Calculated properties

formula; symmetry; system; theory; remark; result
periclase (MgO); -; sodium–vacancy complex (Na_Mg–V_Mg), charge 0, spin 3/2, about Cs symmetry, nucleus: Na with 6 O at 2.21 to 2.25 Å, part of the defect, 2.25 Å from the atom with the most spin; PBEsol on HSE06 geometries; the isotropic part lacks core polarization; "isotropic ²³Na hyperfine coupling a -3.14 MHz; axial ²³Na hyperfine coupling b (A∥ = a + 2b) -0.35 MHz"
the gas-phase protolysis Al(CH3CH(CH3)O)(CH3)2 + N2H4 → Al(CH3CH(CH3)O)(NH2NH)(CH3) + CH4; -; -; ωB97X-D3(BJ); -; "Al-N distance (new bond in the first product) 1.82 Å; Al-N Mayer bond order (new bond in the first product) 1.41; Hirshfeld charge on the Al in the first product 0.55 e; H-C distance (new bond in the second product) 1.10 Å; H-C Mayer bond order (new bond in the second product) 1.00"
GaAs; F-43m; ordered alloy formed by replacing 1 out of every 8 As atoms with Se, Ga8As7Se (F-43m), uncharged cell, stretched in the [111] direction with all other strains free to relax; RPBE; "not checked against measurements; earlier instabilities weren't tested"; "ideal tensile strength (first peak of the true stress) 7.21 GPa; engineering tensile strain at the peak stress 12.5 %; change in the ideal tensile strength from the pure host's -24.6 %"
amorphous oxide with a metal composition of In:Ga:Zn = 2:1:3; -; "O atom (of a hydroxyl; neighbours In at 2.16 Å (which has 6 O), Zn at 2.21 Å (5 O), In at 2.27 Å (6 O); H at 0.993 Å; 0.99 Å from the defect) at interstitial H (charge -1; as a hydroxyl; nearest metals Zn at 2.4 Å, Ga at 2.4 Å, In at 2.6 Å, In at 2.8 Å and Zn at 3.0 Å)"; r²SCAN; "not checked against measurements; a learned potential made the glass; metals trap two of the electrons, and in HSE06 such forms are almost never as stable as charge +1; without the cell's charged background, about 0.2 eV higher per unit of positive charge; with the core hole its sign may differ"; "initial-state O 1s binding-energy shift (relative to its element's mean in the defect-free film) 0.55 eV; initial-state O 1s binding-energy shift (relative to the same atom without the defect) 0.58 eV"
InGaZnO4 (amorphous, quench rate = 3 K/ps); -; O atom (bonded to 1 In and 2 Ga at 1.87 to 2.21 Å), defect-free quenched configuration #6; r²SCAN; "such values missed their lab check; a learned potential made the glass"; "quadrupole coupling C_Q of ¹⁷O 2.87 MHz; field-gradient asymmetry η 0.38"
the gas-phase oxygen transfer Pt(PF3)3 + N2O → PtO(PF3)3 + N2; -; -; ωB97M-V//ωB97X-D3(BJ); -; "Eckart tunneling factor at the highest transition state (100 °C, triplet path) 1.4; Eckart tunneling factor at the highest transition state (200 °C, triplet path) 1.2; Eckart tunneling factor at the highest transition state (300 °C, triplet path) 1.1; Eckart tunneling factor at the highest transition state (400 °C, triplet path) 1.1"
O penetration into NiSi(111) (Ni/Si termination); -; b<a<c axes, O at 1.3 atoms per nm², from the minimum-energy site in the 0–2.15 Å depth range to the minimum-energy site in the 2.15–4.3 Å depth range; BEEF-vdW on rescaled rev-vdW-DF2 geometries; "not checked against measurements; a host atom moved far off its site; metastable, as a structure with a displaced host atom lies over 1 eV lower; the saddle leads to a state with a displaced host atom; not the effective barrier, as the route passes a lower minimum that would trap the atom"; energy of the saddle point relative to the starting site (without zero-point energy) 0.34 eV
Al substituted for Si at the coincidence interface of tetragonal MoSi2(110) and the Si-terminated 3C-SiC(111) surface; -; one solute atom per 0.71 nm², with SiC strained -2% and -2.3% to fit a 4:9 surface-cell match at 0.1° rotation; r²SCAN; "not checked against measurements; an idealized interface, with no sites tried inside the SiC"; free-surface segregation energy from a substitutional site in bulk MoSi2 (negative if bound) (solute on the MoSi2 fracture surface) -0.22 eV
α-Al2O3; R-3c; yttrium–oxygen complex (Y_Al–O_i), defect charge of 0; r²SCAN; such values missed their lab check; "initial-state O 1s binding-energy shift from the perfect crystal (one atom 1.2 Å from the defect's centre) 1.25 eV; initial-state O 1s binding-energy shift from the perfect crystal (one atom 1.8 Å from the defect's centre) -0.57 eV; initial-state O 1s binding-energy shift from the perfect crystal (one atom 2.0 Å from the defect's centre) -0.46 eV; initial-state O 1s binding-energy shift from the perfect crystal (one atom 2.1 Å from the defect's centre) -0.21 eV; initial-state O 1s binding-energy shift from the perfect crystal (one atom 2.2 Å from the defect's centre) 2.46 eV; initial-state O 1s binding-energy shift from the perfect crystal (one atom 2.6 Å from the defect's centre) 0.19 eV"
diamond (C); -; substitutional scandium (Sc_C), charge 0, spin 1/2, about Cs symmetry, nucleus: C with 4 C at 1.52 to 1.55 Å, 2.23 Å from the atom with the most spin, mean of 2 alike; HSE; -; "principal ¹³C hyperfine value (smallest in size) 25.8 MHz; principal ¹³C hyperfine value (middle in size) 26.0 MHz; principal ¹³C hyperfine value (largest in size) 37.2 MHz; core-polarization part of the isotropic ¹³C hyperfine coupling -3.25 MHz"
Si; Fd-3m; Be interstitial at the Lomer dislocation, Burgers vector 1/2⟨110⟩, line along ⟨110⟩, glide plane (001), core structure: 5/7 ring, one defect per 15.4 Å of line; r²SCAN; "this method missed its lab check; may be much too strong, as the cell's other dislocations add to the shear; the clean core has a lower form, which was corrected for; the crystal between the cell's cores is strongly sheared"; "binding energy to the dislocation (positive if they attract, Fermi level 0.21 eV above the valence band) 0.71 eV; binding energy to the dislocation (positive if they attract, Fermi level 0.54 eV above the valence band) 1.04 eV"
the gas-phase abstraction Ru(cymene)(chd) + OH → Ru(cyclo[C(CH(CH2)(CH3))CHCHC(CH3)CHCH])(chd) + H2O; -; chd: 1,3-cyclohexadiene, cymene: p-cymene; PW6B95-D3(BJ)//ωB97X-D3(BJ); the same calculation in ωB97M-V missed its lab check on transition metals' reaction enthalpies; reaction enthalpy at 298 K -66.5 kJ/mol